Task: estimate the DFT (r2SCAN) result for the Σ5 (001) twist grain boundary in fcc Al.
Answer: shortest aluminum-aluminum distance 2.61 Å